Crystal; Space group; System; Theory; Result
Ga2In2ScN5; R3m; neutral oxygen interstitial (O_i), 30-atom cell; DD-RSH-CAM; "calculated widest band gap in the vicinity of the Fermi level 1.989 eV; calculated highest occupied to lowest unoccupied eigenvalue gap 1.989 eV"
Mg15PTe16; R3m; -; PBEsol+SOC; "largest local spin magnetic moment μ_spin 0.266 μ_B; maximum absolute m_orb over all atomic sites 0.001 μ_B"